We ran SevenNet-0 (machine-learned potential) on Lu2Zr2S7 [Fd-3m] and found that its B_0 is 83 GPa.

When CeSF (cerium fluorosulfide) [P4/nmm, No. 129] (+0.75% (001) biaxial strain) is calculated with DFT-r2SCAN (remark: doubtful: the average over energy may be far from the value at the Fermi level itself, and can even change the other way), the D(E) averaged from about 0.2 eV below to about 0.2 eV above E_F is 1.590 states/eV per atom.

When K3AsS4 (potassium thioarsenate) [I-42m, No. 121] is calculated with r2SCANh, the computed E_gap is 3.30 eV.

We ran PET-OMat-S (machine-learned potential) on MgGa2Se4 (magnesium gallium selenide) [P-42m, No. 111] and found that its lowest ω_opt(Γ) (< 0 if imaginary) is 78.45 cm^-1.

When Al4 Co5 Rh1 Ti1 W1 [Pmmm, No. 47] is calculated with DFT-PBEsol, the density ρ is 8.258 g/cm3, the mean nearest-neighbor separation is 2.474 angstrom, the a-axis lattice constant is 2.857 angstrom, the unit-cell parameter b is 4.222 angstrom, the cell parameter along the c axis is 12.29 angstrom and the average of the 14 shortest interatomic distances from the Rh site is 2.726 angstrom.

When Cr3 Ge1 [Fm-3m, No. 225] (+0.5% (111) biaxial strain) is calculated with PET-OMat-S (machine-learned potential), the strain energy E_s is 0.524 meV/atom and the average of the two in-plane principal stresses (tension taken as positive) is 1.346 GPa.

When Rb1 Sc2 Se4 Tl1 [P-6m2, No. 187] is calculated with DFT-HSE06, the formation energy from the elements is -1.62 eV atom⁻¹.

We ran DFT-r2SCAN on Au7 Fe1 [I4/mmm, No. 139] (remark: doubtful: it includes the strain energy of another functional's geometry) and found that its formation energy from the elements is 0.09 eV atom⁻¹.